Crystal & Space group & Theory & Remark & Result \\
\hline
Cr3InMn2Se8 & R-3m, #166 & r²SCAN & - & highest phonon frequency 278 cm-1; highest longitudinal phonon frequency at gamma 275 cm-1; mean phonon frequency 165 cm-1; Debye temperature of the mean phonon frequency 316 K; widest phonon gap 0 cm-1; zero point energy 30.6 meV/atom \\
Na2Ni3P2O10H2 & C2/m, #12 & r2SCAN+U & - & highest phonon frequency 3550 cm-1; highest longitudinal phonon frequency at gamma 3549 cm-1; mean phonon frequency 560 cm-1; Debye temperature of the mean phonon frequency 1074 K; widest phonon gap 2332 cm-1; zero point energy 104.1 meV/atom \\
PtLaO3 & Pbcm, #57 & r²SCAN & may be too low, without LO-TO splitting & highest phonon frequency 674 cm-1 \\
HgMgTe2 & I-42d, #122 & r2SCAN+rVV10 & - & highest phonon frequency 269 cm-1; highest longitudinal phonon frequency at gamma 269 cm-1; mean phonon frequency 122 cm-1; Debye temperature of the mean phonon frequency 234 K; widest phonon gap 103 cm-1; zero point energy 22.7 meV/atom \\
ScAgF4 & P2_1/c, #14 & r²SCAN & - & highest phonon frequency 630 cm-1; highest longitudinal phonon frequency at gamma 630 cm-1; mean phonon frequency 236 cm-1; Debye temperature of the mean phonon frequency 453 K; widest phonon gap 0 cm-1; zero point energy 44.0 meV/atom \\
Ir6Ca4O19 & I23, #197 & r²SCAN & has imaginary modes; may be too low, without LO-TO splitting & highest phonon frequency 699 cm-1 \\
Fe4CoLa2Sr3O15 & R-3m, #166 & r2SCAN+U & has imaginary modes; may be too low, without LO-TO splitting & highest phonon frequency 629 cm-1 \\
Pb3O3H2I2 & C2/m, #12 & r²SCAN & - & highest phonon frequency 3779 cm-1; highest longitudinal phonon frequency at gamma 3779 cm-1; mean phonon frequency 444 cm-1; Debye temperature of the mean phonon frequency 852 K; widest phonon gap 3058 cm-1; zero point energy 82.6 meV/atom \\